Computed values

compound; symmetry; case; theory; remark; result
Ir2Mg2Si; P4/mbm; (100) surface, slab thickness = 6.1 Å; r2SCAN+SOC; -; work function Φ 3.9 eV
CaHf3N4; P63/mmc; neutral Ca vacancy, 48-atom cell; r²SCAN; -; "average outward displacement of the defect's nearest neighbors 0.100 angstrom; maximum change in position of a host atom 0.103 angstrom"
NbW7; P4/mmm; Hf substitutional on Nb (HfNb), 1-in-4 replacement; HSE; -; DOS within ~0.4 eV of E_F 0.310 states/eV per atom
ordered Sr0.5Ca0.5O2; C2/m; (010) surface, slab thickness = 7.1 Å; r2SCAN+D4; -; valence band maximum below the vacuum level 3.8 eV
cubic magnesium germanide; -; (110) surface, slab thickness = 9.0 Å; r²SCAN; -; electron affinity (EA) 3.3 eV
MnSe4Y2; I41/amd; S substitutional on Se (SSe), 1-in-16 replacement; r²SCAN; -; "cell parameter a 8.170 angstrom; cell length c 11.55 angstrom; average distance from the impurity site to the 4 nearest atoms 2.692 angstrom; relative change in mean atomic volume -0.765 %"
Ag5Au6In; -; (001)-cut slab, thickness ≈ 12 Å, indexed as {110} in the underlying tetragonal cell; WC; doubtful; DOS within ~0.2 eV of E_F 0.312 states/eV per atom
Ag4Al7; C2/m; -; r²SCAN; -; minimum distance between any two atoms 2.733 angstrom
Bi2CaMn2; P21/m; (010) surface, slab thickness = 6.1 Å; PBEsol+DMFT; not the ground state; "largest paramagnetic-state d-shell local moment at long times 3.756 μ_B; largest equal-time local magnetic moment of any d shell 3.853 μ_B"
RuRhPt6; P4/mmm; neutral Rh vacancy, 32-atom cell, from the pure elements; r²SCAN; -; formation enthalpy 0.7 eV
chalcopyrite cadmium germanium arsenide; -; Al substitutional on Ge (AlGe), 1-in-10 replacement; PET-OMat-S (machine-learned potential); -; substitution energy -0.8 eV
Cd5S6Zn; Pm; neutral Cd vacancy defect (VCd) (site 2 of 5), 24-atom cell, chemical potentials of the pure elements; BEEF-vdW; doubtful: it includes the strain energy of another functional's geometry; formation enthalpy 3.7 eV
strontium hafnate (SrHfO3); Cmcm; Na substitutional on Sr (NaSr) (4-fold site), dopant: Na, 25%; r²SCAN; -; "cell parameter a 8.121 angstrom; unit-cell edge length b 8.185 angstrom; cell length c 8.174 angstrom; average distance from the impurity site to the 4 nearest atoms 2.536 angstrom; relative change in mean atomic volume -0.702 %"
Ta3Nb5N8; P3m1; -; TPSS; -; DOS within ~0.4 eV of E_F 0.119 states/eV per atom
Y2CrFe; R3m; V substituting for Cr, 1 in 7; r2SCAN+rVV10; -; DOS within ~0.4 eV of E_F 1.083 states/eV per atom
Cr2Ni5Rh; I4/mmm; -; PET-OMat-S (machine-learned potential); -; Debye temperature Θ_D from the average sound velocity 496.6 K
Ag3S3SeV; R3m; -; LDA; -; harmonic average of the effective mass of holes over crystal directions 0.608 m₀
Hg19Rb5; I4/m; Cd substitutional on Hg (CdHg) (4-fold site), 1-in-19 replacement; r²SCAN; -; DOS within ~0.4 eV of E_F 0.358 states/eV per atom
AuCa3Ge2In3; P-62m; -; HSE; -; DOS within ~0.2 eV of E_F 0.166 states/eV per atom
PdAu2Sn2; C2/c; neutral Sn-on-Pd antisite, 30-atom cell, from the pure elements; GGA-PBEsol; -; formation enthalpy 1.1 eV
ordered Ba0.5Sr0.5O2; Cmmm; -; AFQMC; -; crystal binding energy relative to isolated atoms 4.502 eV/atom
HfRe3S4Te4; R3m; neutral S vacancy defect (VS) (next to 1 Hf and 2 Re), supercell of 24 atoms; optB86b-vdW; -; DOS within ~0.4 eV of E_F 0.539 states/eV per atom
Hf3PtSe8; C2/m; neutral Se vacancy defect (VSe) (site 3 of 4), 36-atom cell, chemical potentials of the pure elements; GGA-PBEsol; doubtful: it includes the strain energy of another functional's geometry; formation enthalpy 2.8 eV
AuSb3Sn4; Pmn21; Ga substitutional on Sn (GaSn) (site 1 of 3), 1-in-16 replacement; MACE-MPA-0 (machine-learned potential); -; substitution energy -0.2 eV
PtSSe; Cm; atomically thin sheet, 2L; HSE06+D3; doubtful; valence band maximum below the vacuum level 5.9 eV
SSe3Tl2Y2; P3m1; neutral S vacancy defect (VS), supercell of 32 atoms; r²SCAN; -; "average outward displacement of the defect's nearest neighbors 0.063 angstrom; maximum change in position of a host atom 0.183 angstrom"
N4Ta3V; P-6m2; (11-20) surface, slab thickness = 5.8 Å; HSE; -; largest atomic spin magnetic moment 1.536 μ_B
BaV2P2; I4/mmm; S substituting for P, 1 in 10; r2SCAN+SOC; -; substitution energy -0.8 eV
Li2H6PtO6; P-3; Pb substituting for Li, 1 in 6; HSE06+D3(BJ); -; "theoretical widest band gap in the vicinity of the Fermi level 2.288 eV; theoretical ε(lowest unoccupied) − ε(highest occupied) 0.000 eV; total spin moment m_s of the cell 1 μ_B; largest atomic spin magnetic moment 0.207 μ_B"
In4PdPt2; R-3m; (10-11) surface, slab thickness = 3.6 Å; r²SCAN; doubtful: the k-mesh, or the interpolation on it, may be too coarse; DOS within ~0.2 eV of E_F 0.440 states/eV per atom
Ag3As2CsRb2; R-3m; -; r²SCAN; -; "G_VRH 11.09 GPa; Young's modulus (Voigt–Reuss–Hill average) 28.75 GPa; elastic modulus C11 37.32 GPa; elastic modulus C12 12.62 GPa; elastic modulus C13 17.64 GPa; elastic modulus C33 42.20 GPa"
SrIn2Bi; -; (100) film, about 10 Å thick (on the ordered crystal's own axes), with Tl for the outermost In; GGA-PBEsol; -; theoretical band gap 0.0 eV